[PBEsol at r2SCAN's lattice] zinc-blende InP (F-43m), O on P's site next to O on P's site, charge +2, C2v symmetry (remark: the structure may be metastable in r2SCAN): mean bond length d_O–In from the second O of the defect pair to its 3 nearest In atoms (64-atom host supercell, 1×1×1 k-mesh) = 2.219 Å, mean O–In distance (one O of the defect pair to 3 In neighbours, 64-site cell, 1 k-point) = 2.203 Å